{"formula": "Y2Sc3AlN6", "sg": "P3m1", "case": "neutral Y vacancy (site 2 of 2), 36-atom cell", "xc": "DFT-LDA", "remark": "doubtful: the moment doesn't fit the electron count, so bands are partly filled on this k-mesh", "net spin moment of the cell [μB]": 1.721, "largest spin moment on one atom [μB]": 0.188}